| formula | space group | theory | theoretical least direct gap [eV] |
|---|---|---|---|
| AgTaO3 | Cmcm | HSE | 3.83 |